Calculated properties

## amorphous mixed oxide of indium, gallium and zinc in the atomic proportions 1:3:6, O atom (bonded to 1 Ga and 3 Zn; 2.78 Å from the defect) at an O vacancy holding two H (charge 0; as two H on metals; the missing O was bonded to 1 In, 1 Ga and 1 Zn; nearest metals Ga at 2.2 Å, Zn at 2.2 Å, In at 2.3 Å, Zn at 3.3 Å and Zn at 3.5 Å)
LAK on r²SCAN geometries results
remark: such values missed their lab check; a learned potential made the glass
oxygen-17 quadrupolar coupling C_Q: -0.86 MHz

## Ga₂O₃ in the amorphous state, O atom (bonded to 4 Ga; to 3 Ga without the defect; 3.98 Å from the defect) at an O vacancy (charge +2; the missing O was bonded to 3 Ga; nearest metals Ga at 2.0 Å, Ga at 2.1 Å, Ga at 2.7 Å, Ga at 3.0 Å and Ga at 3.0 Å)
LAK on r²SCAN geometries results
remark: such values missed their lab check; a learned potential made the glass
oxygen-17 quadrupolar coupling C_Q: 3.10 MHz

## amorphous InGaZnO₄ quenched at 270 K/ps, O atom (bonded to 3 In and 1 Ga; 3.61 Å from the defect) at an O vacancy (charge 0; the missing O was bonded to 1 In, 1 Ga and 2 Zn; nearest metals Ga at 1.5 Å, In at 1.9 Å, Zn at 2.2 Å, Zn at 2.5 Å and In at 3.5 Å)
LAK on r²SCAN geometries results
remark: such values missed their lab check; a learned potential made the glass
oxygen-17 quadrupolar coupling C_Q: 2.13 MHz

## amorphous mixed oxide of indium, gallium and zinc in the atomic proportions 2:1:1, O atom (bonded to 2 In and 1 Ga; 3.77 Å from the defect) at an O vacancy (charge +2; the missing O was bonded to 2 In and 1 Ga; nearest metals In at 2.2 Å, Ga at 2.9 Å, Zn at 3.2 Å, In at 3.4 Å and Ga at 3.8 Å)
HSE06 on r²SCAN geometries results
remark: such values missed their lab check; a learned potential made the glass
oxygen-17 quadrupolar coupling C_Q: 5.78 MHz

## amorphous Ga-Zn oxide (Ga:Zn = 2:1), O atom (bonded to 2 Ga and 1 Zn; 3.09 Å from the defect) at an O vacancy holding one H (charge +1; as H on metal; the missing O was bonded to 2 Ga and 2 Zn; nearest metals Ga at 1.8 Å, Zn at 2.1 Å, Ga at 2.4 Å, Zn at 2.6 Å and Ga at 3.4 Å)
LAK on r²SCAN geometries results
remark: such values missed their lab check; a learned potential made the glass
oxygen-17 quadrupolar coupling C_Q: 4.93 MHz

## amorphous mixed oxide of indium, gallium and zinc in the atomic proportions 1:1:2, O atom (bonded to 2 In and 2 Zn; 3.65 Å from the defect) at an O vacancy (charge 0; the missing O was bonded to 3 In and 1 Zn; nearest metals In at 1.8 Å, Zn at 1.8 Å, In at 2.2 Å, In at 2.9 Å and Zn at 3.7 Å)
LAK on r²SCAN geometries results
remark: such values missed their lab check; a learned potential made the glass
oxygen-17 quadrupolar coupling C_Q: -2.91 MHz

## amorphous mixed oxide of indium, gallium and zinc in the atomic proportions 4:1:1, O atom (bonded to 2 In and 1 Ga at 1.83 to 2.16 Å), defect-free, quenched sample 3
DFT-r2SCAN results
remark: such values missed their lab check; a learned potential made the glass
oxygen-17 quadrupolar coupling C_Q: 4.38 MHz
electric field gradient asymmetry parameter: 0.48

## a-In-Zn-O (cation ratio In:Zn = 5:1), O atom (bonded to 3 In and 1 Zn at 2.07 to 2.28 Å), defect-free, quenched sample 2
HSE06 on r²SCAN geometries results
remark: such values missed their lab check; a learned potential made the glass
oxygen-17 quadrupolar coupling C_Q: 3.59 MHz

## a-Ga-Zn-O (cation ratio Ga:Zn = 1:2), O atom (bonded to 4 Zn; 3.04 Å from the defect) at interstitial H (charge -1; as H on metal; nearest metals Zn at 1.7 Å, Zn at 1.7 Å, Zn at 2.8 Å, Ga at 2.8 Å and Zn at 3.1 Å)
HSE06 on r²SCAN geometries results
remark: such values missed their lab check; a learned potential made the glass; usually not the lowest form at this charge; the sign means little, as η is near 1
oxygen-17 quadrupolar coupling C_Q: -3.18 MHz

## amorphous mixed oxide of indium, gallium and zinc in the atomic proportions 5:1:3, O atom (bonded to 2 In and 1 Zn; to 2 In, 1 Ga and 1 Zn without the defect; 3.64 Å from the defect) at interstitial H (charge +1; as a hydroxyl; nearest metals In at 2.5 Å, In at 2.7 Å, Zn at 2.8 Å, In at 2.9 Å and In at 3.0 Å)
HSE06 on r²SCAN geometries results
remark: such values missed their lab check; a learned potential made the glass
oxygen-17 quadrupolar coupling C_Q: 3.27 MHz

## amorphous In-Zn oxide (In:Zn = 1:1), O atom (bonded to 3 In and 1 Zn at 2.04 to 2.28 Å), defect-free, quenched sample 3
HSE06 on r²SCAN geometries results
remark: such values missed their lab check; a learned potential made the glass
oxygen-17 quadrupolar coupling C_Q: -2.00 MHz

## amorphous In-Zn oxide (In:Zn = 1:2), O atom (bonded to 3 In and 1 Zn; 2.69 Å from the defect) at an O vacancy holding one H (charge -1; as H on metal; the missing O was bonded to 1 In and 2 Zn; nearest metals Zn at 1.8 Å, Zn at 2.0 Å, In at 2.2 Å, In at 3.2 Å and Zn at 3.3 Å)
DFT-r2SCAN results
remark: such values missed their lab check; a learned potential made the glass; it may ionize in a larger cell; metals trap two of the electrons, and in HSE06 such forms are almost never as stable as charge +1
oxygen-17 quadrupolar coupling C_Q: 2.84 MHz
electric field gradient asymmetry parameter: 0.47

## amorphous mixed oxide of indium, gallium and zinc in the atomic proportions 1:2:1, O atom (bonded to 1 In and 2 Ga; 3.18 Å from the defect) at interstitial H (charge -1; as a hydroxyl; nearest metals Zn at 2.3 Å, Zn at 2.4 Å, Ga at 2.5 Å, In at 2.7 Å and In at 3.0 Å)
HSE06 on r²SCAN geometries results
remark: such values missed their lab check; a learned potential made the glass; metals trap two of the electrons, and in HSE06 such forms are almost never as stable as charge +1
oxygen-17 quadrupolar coupling C_Q: 5.47 MHz

## amorphous mixed oxide of indium, gallium and zinc in the atomic proportions 4:2:3, O atom (bonded to 2 In and 1 Zn at 1.92 to 2.16 Å), defect-free, quenched sample 6
DFT-r2SCAN results
remark: such values missed their lab check; a learned potential made the glass
oxygen-17 quadrupolar coupling C_Q: 5.04 MHz
electric field gradient asymmetry parameter: 0.17

## amorphous Ga-Zn oxide (Ga:Zn = 5:1), O atom (bonded to 2 Ga at 1.79 Å), defect-free, quenched sample 2
LAK on r²SCAN geometries results
remark: such values missed their lab check; a learned potential made the glass
oxygen-17 quadrupolar coupling C_Q: -5.06 MHz

## amorphous mixed oxide of indium, gallium and zinc in the atomic proportions 2:2:1, O atom (bonded to 2 In and 2 Ga at 1.85 to 2.57 Å), defect-free, quenched sample 7
DFT-r2SCAN results
remark: such values missed their lab check; a learned potential made the glass
oxygen-17 quadrupolar coupling C_Q: -4.27 MHz
electric field gradient asymmetry parameter: 0.53

## a-In-Ga-O (cation ratio In:Ga = 1:2), O atom (bonded to 2 In and 2 Ga; 3.66 Å from the defect) at an O vacancy (charge +2; the missing O was bonded to 1 In and 2 Ga; nearest metals Ga at 2.1 Å, In at 2.1 Å, Ga at 2.2 Å, Ga at 2.6 Å and Ga at 3.4 Å)
HSE06 on r²SCAN geometries results
remark: such values missed their lab check; a learned potential made the glass; includes a lasting rearrangement of the glass
oxygen-17 quadrupolar coupling C_Q: -1.44 MHz

## amorphous In-Ga oxide (In:Ga = 1:5), O atom (bonded to 3 Ga; 1.86 Å from the defect) at an O vacancy holding two H (charge +2; as one H on metal and a hydroxyl; the missing O was bonded to 3 Ga; nearest metals Ga at 2.0 Å, Ga at 2.2 Å, Ga at 2.6 Å, Ga at 3.2 Å and Ga at 3.4 Å)
LAK on r²SCAN geometries results
remark: such values missed their lab check; a learned potential made the glass
oxygen-17 quadrupolar coupling C_Q: 3.50 MHz